DFT results

Task: estimate the CCSD(T)//ωB97X-D3(BJ) result for the gas-phase dissociation Si(CF3)Cl → SiCl + CF3 (remark: not checked against measurements).
Answer: bond dissociation energy at 0 K 2.94 eV

Q: What does ωB97M-V//ωB97X-D3(BJ) give for the gas-phase dissociation Ti(GeH3)Cl3 → Ti(GeH3)Cl2 + Cl (remark: not checked against measurements)?
A: The bond dissociation energy at 0 K is 4.07 eV.